formula & system & theory & remark & result \\
\hline
Mo (110), bare & pivalic acid adsorbed, 1.12 nm² cell, gas at 10 Pa & transition-state theory on rev-vdW-DF2//r2SCAN+rVV10 & this method missed its lab check on desorption & common logarithm of the fraction of sites occupied by the intact molecule at equilibrium at 250 °C, disregarding reactions 0.0 \\
substitutional N at the O site in a-InGaZnO with In:Ga:Zn = 2:1:3 & at an O site originally bonded to Zn at 1.98 Å, Zn at 2.08 Å, In at 2.17 Å, In at 2.22 Å & HSE & a learned potential made the glass; not checked against measurements, and a related check on crystals missed; a single hole may be bound too weakly; one site in one model & (0/+1) level's depth below the conduction band minimum 0.92 eV; (-1/0) level's depth below the conduction band minimum 0.71 eV; (0/+1) level relative to the valence band maximum 1.32 eV; (-1/0) level relative to the valence band maximum 1.53 eV \\
borophosphosilicate glass with three B and two P to 14 Si (modelled as Si28B6P4O75) & one CO molecule, at one cell's bottleneck, in a ring of 5 Si, 1 B, 1 P and 7 O atoms, centred 2.03 Å from the nearest atom of the undisturbed glass, closest contact C to O 2.41 Å & transition-state theory on r2SCAN+rVV10 & not checked against measurements; the glass is a bond-switching model; uncertain by an order of magnitude or more; a real film may be far more permeable & log10 permeability coefficient (mol m⁻¹ s⁻¹ Pa⁻¹) for that cell at 25 °C, dilute gas -27.8; log10 permeability coefficient (mol m⁻¹ s⁻¹ Pa⁻¹) for that cell at 200 °C, dilute gas -23.2; log10 permeability coefficient (mol m⁻¹ s⁻¹ Pa⁻¹) for that cell at 400 °C, dilute gas -20.8; log10 permeability coefficient (mol m⁻¹ s⁻¹ Pa⁻¹) for that cell at 900 °C, dilute gas -18.2 \\
bare W(110) & dicarbonyl(methylcyclopentadienyl)(nitrosyl)molybdenum adsorbed on a full inhibitor layer of aniline (bound by aniline → C6H6N* + ½ H2; 2.0 per nm²), less one molecule per cell,, 1.48 nm² cell & r2SCAN+rVV10 & the adsorbed molecule has taken so much charge that it has all but reacted & d_min(O_molecule–W_surface) 2.08 Å; d_min(N_molecule–W_surface) 2.09 Å; d_min(C_molecule–W_surface) 2.13 Å; z-position of the precursor Mo relative to the top heavy atom of the undisturbed layer 0.0 Å; net QTAIM (Bader) charge of the adsorbed species -3.41 e \\
amorphous Si3N4 with 4.3×10¹⁴ cm⁻² NH2 and 4.3×10¹⁴ cm⁻² NH & reaction N-H* + BCl3 → N-BCl2* + HCl, 1.16 nm² cell, gas at 10 Pa & transition-state theory on optB88-vdW//r2SCAN+rVV10 & r2SCAN+rVV10 missed its lab check on sticking probabilities; its edge-sharing tetrahedra may be unusually reactive; one patch of a glass that a learned potential made; the slab has a lower form & log10 of the reactive sticking probability at 250 °C 0.0 \\
amorphous SiO2 surface with an OH density of 4.1 nm⁻² & reaction O-[C5H15N2Si]* + Hf(NMe2)4 → O-Hf(NMe2)3* + [C5H15N2Si]NMe2 (Hf(NMe2)4 = tetrakis(dimethylamido)hafnium) at a full inhibitor layer of tris(dimethylamino)(methyl)silane (bound by SiMe(NMe2)3 + H* → SiC5H15N2* + C2H7N; 1.4 per nm²), 1.45 nm² cell & HSE06-D3(BJ)//r2SCAN+rVV10 & not checked against measurements; from a constrained structure, not a true saddle; one patch of a glass that a learned potential made; the slab has a lower form; the true top may be higher & E_TS relative to the separated reactants 0.65 eV; ΔE‡ (from the adsorbed state) 1.64 eV \\
initially bare TiN(100), then modified (added O: 2.8 per nm²) & recoil ejection of TiO from the surface, kick along the outward normal to the group TiO as a whole, which has 5 Ti-N bonds to the surface and whose Ti lies 1.65 Å below the highest atom, 0.71 nm² cell at 0 K & r²SCAN & not checked against measurements & E_removal (neutral TiO to infinite separation, unrelaxed) 7.42 eV \\
amorphous Al2O3 with 7.2 OH per nm² & reaction [C5HF6O2]* + MoCl5 → Cl* + [C5HF6O2]MoCl4* at a full inhibitor layer of hexafluoroacetylacetone (enol) (bound by Hhfac + OH* → C5HO2F6* + H2O; 2.7 per nm²), 1.11 nm² cell, gas at 10 Pa & transition-state theory on r2SCAN+rVV10 & not checked against measurements; from a constrained structure, not a true saddle; one patch of a glass that a learned potential made; the slab has a lower form; with estimated vibrations & log10 of the prefactor of the reaction from the adsorbed state in s⁻¹ at 400 °C 10.3; common logarithm of the forward reaction rate coefficient (per second, from the adsorbed state) at 400 °C -16.1 \\